Mn migration along the Σ5 (310)[001] symmetric tilt grain boundary in fcc Rh; RPBE (remark: the same calculation in r2SCAN missed its lab check); migration barrier of the pair of substitutional Mn and a vacancy on Rh sites (along [001]): 0.79 eV; migration barrier of the pair of substitutional Mn and a vacancy on Rh sites (along [1-30]): 0.94 eV; migration barrier of the Mn interstitial or interstitialcy (along [001]): 0.58 eV; migration barrier of the Mn interstitial or interstitialcy (along [1-30]): 0.66 eV